Calculated properties

Compound, Symmetry, Functional, Result
ZnAg5Sc6, "Cmmm, No. 65", DFT-r2SCAN, shortest Sc–Ag distance 2.91 Å; shortest Sc–Zn distance 2.92 Å
U2NaCsO7, "P4/mmm, No. 123", DFT-r2SCAN, shortest U–O distance 1.88 Å; shortest Na–O distance 2.85 Å; shortest Cs–O distance 3.35 Å
MoCa3N3, "P6_3/m, No. 176", DFT-r2SCAN, shortest Mo–N distance 1.86 Å; shortest Ca–N distance 2.47 Å
Ca2Sc2Bi2As, I4/mmm, r2SCAN+rVV10, shortest Sc–As distance 2.50 Å; shortest Ca–As distance 2.84 Å; shortest Ca–Bi distance 3.20 Å